DFT results

M06 run on InLaO3 (space group P63/mmc, no. 194) finished: calculated bandgap = 4.0 eV